compound; symmetry; case; theory; remark; result
CrGaSe3; Cmc21; nanosheet, 2 layers; SOGGA; -; largest spin moment on one atom 2.961 μB
RbCuTe3; C2/c; (001)-oriented surface, 7.7 Å film; r2SCAN+SOC; -; ionization energy 4.79 eV
LaRhAl2; Cmcm; -; HSE; doubtful: it includes the strain energy of another functional's geometry; formation energy -0.93 eV/atom
Ag3AsSe4; Pmn21; -; HSE03; -; computed band gap 0.74 eV
Pd4CuAl3; P4/mmm; (110)-oriented surface, 10.7 Å film; r²SCAN; doubtful; density of states within about 0.2 eV of the Fermi level 0.295 states/eV per atom
Zr4Ru7Ge6; Im-3m; Sb substituting for Ge, 1 in 12; HSE; -; density of states within about 0.4 eV of the Fermi level 0.380 states/eV per atom
Ba3CaF8; I4/mmm; neutral Ca on the Ba site (site 2 of 2), 24-atom cell; WC; -; "computed widest gap near the Fermi level 6.513 eV; computed gap between filled and empty levels 6.513 eV"
TaVN; Cm; -; r²SCAN; -; density of states within about 0.4 eV of the Fermi level 0.495 states/eV per atom